crystal; system; functional; remark; result
hydroxylated wurtzite ZnO(0001), with 5.6 bridging OH per nm²; "C atom (in C9H17N2Zr; bonded to 3 H and N; one of 4 alike) of the adsorbed product of the step O-H* + ZrCp(NMe2)3 → O-Zr(C5H5)(NMe2)2* + HNMe2, coverage 0.92 per nm²"; HSE06 ΔSCF on r²SCAN+rVV10 geometries; "its lab check passed, but had no case like this; the slab has an unscreened polarization field; the slab's own field lowers the top's lines by roughly 0.2 eV against the substrate's; the product may have lower forms"; BE(C 1s) relative to E_vac of the surface prior to adsorption (single-line experimental calibration) 288.23 eV
bare, unpassivated (001) surface of the monoclinic polymorph of HfO2; "C atom (bonded to 3 H and Si; one of 2 alike) of intact adsorbed SiMe2(NMe2)2, coverage 0.95 per nm²"; PBEsol ΔSCF on r²SCAN+rVV10 geometries; "its lab check passed, but had no case like this; the surface is metastable, as it has a lower form; a bond of the surface opens"; BE(C 1s) relative to E_vac of the surface prior to adsorption (single-line experimental calibration) 290.03 eV
bare (0001)-oriented ruthenium surface; "C atom (bonded to 3 H and N; one of 3 alike) of intact adsorbed AlH3(NMe3), coverage 0.99 per nm²"; RPBE ΔSCF on r²SCAN+rVV10 geometries; "its lab check passed, but had no case like this; the hole is probably overscreened in this small cell; a charge-transfer final state, so the main line may lie higher"; binding energy of the C 1s photoemission line (zero at the Fermi level, calibrated using one measured line) 287.46 eV
amorphous SiO2 with 2.1 OSiMe3 and 2.1 OH per nm²; "C atom (in C4H13HfO4; bonded to 3 H and O; C-O 1.40 Å; one of 3 alike) of reacted Hf(OMe)4 (turned into C4H13HfO4 (with H from the slab, on O)), coverage 0.69 per nm²"; r²SCAN ΔSCF on r²SCAN+rVV10 geometries; "its lab check passed, but had no case like this; one small patch, and a learned potential made the glass; the surface is metastable, as it has a lower form; other products may be lower"; BE(C 1s) relative to E_vac of the surface prior to adsorption (single-line experimental calibration) 290.63 eV
bare 4H-SiC(11-20); "C atom (in C5H7O2; bonded to O and 3 C; one of 2 alike) of reacted acetylacetone (enol) (split into C5H7O2 (on C and Si) and H (on C)), coverage 0.93 per nm²"; PBEsol ΔSCF on r²SCAN+rVV10 geometries; other products may be lower; "BE(C 1s) relative to E_vac of the surface prior to adsorption (single-line experimental calibration) 291.23 eV; C 1s BE shift from the substrate signal 3.13 eV"
bare (111)-oriented copper surface; "C atom (in CO; bonded to O, and to 3 Cu of the surface) of the adsorbed product of the step W(CO)6 → W(CO)5* + CO*, coverage 1.14 per nm²"; PBEsol ΔSCF on r²SCAN+rVV10 geometries; "its lab check passed, but had no case like this; the product may have lower forms"; binding energy of the C 1s photoemission line (zero at the Fermi level, calibrated using one measured line) 285.75 eV
clean AlN(10-10); C atom (bonded to H and 2 C, and to N of the surface) of intact adsorbed Ru(EtCp)2, coverage 0.59 per nm²; HSE06 ΔSCF on r²SCAN+rVV10 geometries; "its lab check passed, but had no case like this; partly dissociated, with a bond stretched by over 18%"; BE(C 1s) relative to E_vac of the surface prior to adsorption (single-line experimental calibration) 290.82 eV
bare anatase TiO2(101); "C atom (bonded to 2 F and C; one of 2 alike) of intact adsorbed hexafluorobutadiene, coverage 0.86 per nm²"; r²SCAN ΔSCF on r²SCAN+rVV10 geometries; "its lab check passed, but had no case like this; at best metastable, as a reacted form is lower; less sure, as electrons probably drifted into a level that the hole pulls down"; BE(C 1s) relative to E_vac of the surface prior to adsorption (single-line experimental calibration) 295.86 eV
bare β-Si3N4 (10-10) surface; "C atom (in C6H17HfN3; bonded to 3 H and N; 3.3 Å above the adsorbate-free surface's top heavy atom; one of 2 alike) of reacted Hf(NMe2)4 (split into C6H17HfN3 (on N and Si), H (on N) and C2H6N (on Si)), coverage 0.76 per nm²"; PBEsol ΔSCF on r²SCAN+rVV10 geometries; "its lab check passed, but had no case like this; other products may be lower"; BE(C 1s) relative to E_vac of the surface prior to adsorption (single-line experimental calibration) 291.51 eV
clean Cu2O(111); "C atom (bonded to 3 H and Si; one of 3 alike) of intact adsorbed SiMe3(NMe2), coverage 0.81 per nm²"; PBEsol ΔSCF on r²SCAN+rVV10 geometries; "its lab check passed, but had no case like this; another termination may be more stable; the surface is metastable, as it has a lower form"; BE(C 1s) relative to E_vac of the surface prior to adsorption (single-line experimental calibration) 289.46 eV
clean TiN(100); "C atom (in CH3Al; bonded to 3 H and Al, and to Ti of the surface) of the adsorbed product of the step AlMe2* → AlMe* + Me* (earlier: AlMe3 monomer dissociates at its bond to Me), coverage 0.86 per nm²"; PBEsol ΔSCF on r²SCAN+rVV10 geometries; "its lab check passed, but had no case like this; the program warned about the relaxation's electronic state; the product may have lower forms"; binding energy of the C 1s photoemission line (zero at the Fermi level, calibrated using one measured line) 283.99 eV
bare bixbyite In2O3(111); C atom (bonded to O and 2 C) of intact adsorbed acetylacetone (enol), coverage 0.56 per nm²; PBEsol ΔSCF on r²SCAN+rVV10 geometries; at best metastable, as a reacted form is lower; BE(C 1s) relative to E_vac of the surface prior to adsorption (single-line experimental calibration) 291.08 eV